Computed values

We ran r2SCAN+rVV10 on MgBe12C5N2 (#166) and found that its volume per atom is 6.9 Å³ per atom.

When X1-Gd2SiO5 is calculated with r2SCAN+rVV10, the volume per atom is 12.8 Å³ per atom.

When NiIrGe2 (#31) is calculated with r2SCAN, the volume per atom is 14.6 Å³ per atom.

We ran r2SCAN+rVV10 on K2HgSe (#225) and found that its volume per atom is 30.3 Å³ per atom.

When Fe2Co (P-3m1) is calculated with r2SCAN, the volume per atom is 11.5 Å³ per atom.

When Mg2CdTeSe2 (Imm2) is calculated with r2SCAN, the volume per atom is 29.2 Å³ per atom.

When CuMnP2S6 (C2) is calculated with r2SCAN+rVV10, the volume per atom is 19.7 Å³ per atom.

We ran r2SCAN on MgCd4O5 (#12) and found that its volume per atom is 12.3 Å³ per atom.